Task: estimate the r2SCAN-D4//ωB97X-D3(BJ) result for the gas-phase dissociative ionization e⁻ + ZrF4(thf) → ZrF4 + THF⁺ + 2 e⁻ (thf: tetrahydrofuran) (remark: not checked against measurements).
Answer: minimum energy thermochemically required for the reaction at 0 K 9.88 eV

Q: What does r2SCAN+rVV10 give for the band of the antisymmetric C-H stretch of CH3 bonded to N (the highest in wavenumber of 3 such; one mode per cell) at the reacting site after the step O-H* + Hf(NEtMe)4 → O-Hf(NEtMe)3* + HNEtMe on α-cristobalite SiO2(101) with 4.9 single silanols per nm² (1.6 nm² cell) (remark: not checked against measurements; the product may have lower forms)?
A: The infrared intensity per cell for polarization perpendicular to the surface is 4.2 km/mol.

Task: estimate the transition-state theory on PBEsol result for a single iridium atom on the (10-10) face of ruthenium (remark: the same calculation in r2SCAN+rVV10 missed its lab check on barriers; the prefactor is assumed, and may be tenfold off).
Answer: site-exchange rate per path with a top-layer atom, 25 °C 3.9e-20 s⁻¹, site-exchange rate per path with a top-layer atom, 100 °C 1.2e-13 s⁻¹, site-exchange rate per path with a top-layer atom, 250 °C 3.2e-06 s⁻¹ and site-exchange rate per path with a top-layer atom, 400 °C 0.041 s⁻¹

Task: estimate the HSE06-D3(BJ)//r2SCAN+rVV10 result for the reaction Cd(CH3)* + F* → Cd vacancy + CdF(CH3)(g) at a top Cd atom (originally bonded to 7 F) on CdF2(111) (1.50 nm² cell) (remark: not checked against measurements; a state may be metastable).
Answer: E<sub>des</sub> of the etch product 2.66 eV

Task: estimate the ωB97M-V//ωB97X-D3(BJ) result for dissociative ionization of gaseous SiI<sub>2</sub> into SiI + I⁺ + 2 e⁻ by electron impact (remark: not checked against measurements).
Answer: minimum energy thermochemically required for the reaction at 0 K 13.14 eV

Task: estimate the DFT-HSE06 result for interstitial H near the interface of HfO2/SiO2 on Si(001) (0.2 Å into the amorphous SiO2 from interface 1, the upper (001) face of Si against SiO2, bonded to 2 Si at charge +1, bonded to 1 Si at charge -1) (remark: one site in one model; a metastable level; its depth differs with its charge; this method missed its lab check).
Answer: Fermi energy relative to the Si VBM at which charge states +1 and 0 are equally stable 0.79 eV, separation of the Si conduction-band bottom from the +1/0 charge-state transition level, E<sub>CBM</sub> − ε 0.34 eV, (+1/0) charge transition level above the a-SiO<sub>2</sub> VBM 4.73 eV, conduction band minimum of amorphous SiO<sub>2</sub> minus the (+1/0) charge transition level 2.74 eV, (+1/0) charge transition level above the a-HfO<sub>2</sub> VBM 3.99 eV and conduction band minimum of amorphous HfO<sub>2</sub> minus the (+1/0) charge transition level 1.57 eV

Task: estimate the DFT-HSE06 result for N on O's site in amorphous In-Ga oxide (In:Ga = 1:2) (at an O site originally bonded to Ga at 1.87 Å, Ga at 1.88 Å, Ga at 2.04 Å) (remark: a learned potential made the glass; not checked against measurements, and a related check on crystals missed; the RPA puts such levels lower in energy; one site in one model).
Answer: (+1/−1) defect level below the bottom of the conduction band 0.84 eV

Q: What does DFT (LDA) give for Ga-doped rocksalt Zn<sub>0.67</sub>Mg<sub>0.33</sub>O with Ga on 12.5% of cation sites and charge-compensating cation vacancies on 6.25% (cell and ions relaxed to zero stress, single Zn<sub>23</sub>Mg<sub>16</sub>Ga<sub>6</sub>O<sub>48</sub> SQS cell) (remark: the same calculation in r2SCAN+rVV10 missed its lab check)?
A: The energy referenced to the wurtzite polymorph is -35.1 meV per formula unit.